First-principles data

ZnPdSr [P-6m2] by vdW-DF => density of states within about 0.2 eV of the Fermi level 0.425 states/eV per atom, mean Fermi velocity 6.972 10⁵ m/s
InPd3 [Pm-3m] by GGA-PBEsol => density of states within about 0.2 eV of the Fermi level 0.828 states/eV per atom, mean Fermi velocity 3.502 10⁵ m/s